Within GGA-PBEsol, La<sub>10</sub>Sn<sub>4</sub>O<sub>3</sub> (#139) (wavelength: 555, thickness: 200) is found to have a lowest of the three principal plasma energies of 2.05 eV, a second-highest principal plasma energy divided by the highest of 1, a power reflection coefficient at 555 nm of 46 %, a localised surface plasmon Q factor (−ε<sub>1</sub>/ε<sub>2</sub>) for 555 nm light of 0.08, a L* value of 74.5 and an a* value of 6. KTa<sub>2</sub>Te<sub>4</sub> (#12) (wavelength: 1550, thickness: 10) was studied in r2SCAN meta-GGA, where its lowest of the three principal plasma energies equals 0.99 eV, its second-highest principal plasma energy divided by the highest equals 0.53, its power reflection coefficient at 1550 nm equals 40 %, its localised surface plasmon Q factor (−ε<sub>1</sub>/ε<sub>2</sub>) for 1550 nm light equals 0.00, its L* value equals 63 and its a* value equals 1. Within r2SCAN meta-GGA, MgAl<sub>5</sub>O<sub>8</sub> (#216) is found to have a lowest of the three principal plasma energies of 2.74 eV, a second-highest principal plasma energy divided by the highest of 1, a flat-surface absorptance averaged over the solar spectrum of 70 %, a visible light transmittance of a film 10 nm thick of 95 %, a localised surface plasmon Q factor (−ε<sub>1</sub>/ε<sub>2</sub>) for 633 nm light of 0.00 and a power reflection coefficient at 633 nm of 14 %. Within GGA-PBEsol, La4SbTe2 (I-42d) (wavelength: 633, thickness: 10) is found to have a lowest of the three principal plasma energies of 1.56 eV, a second-highest principal plasma energy divided by the highest of 1, a transparency bandwidth above the lowest plasmon energy of 0.00 eV, a power reflection coefficient at 633 nm of 28 %, a localised surface plasmon Q factor (−ε<sub>1</sub>/ε<sub>2</sub>) for 633 nm light of 0.06 and a L* value of 59.